Computed values

bare Cu(100), surface Cu atom (bonded to 8 Cu, and to 2 O of the adsorbate; level with the adsorbate-free surface's top heavy atom) beside reacted H2O2 (split into 2 × OH (on Cu)), coverage 0.99 per nm² / RPBE ΔSCF on r²SCAN+rVV10 geometries (remark: other products may be lower) / Cu 2p3/2 binding energy (referenced to the Fermi level, calibrated to one measured line): 932.29 eV / Cu 2p3/2 binding energy shift relative to the substrate peak: -0.52 eV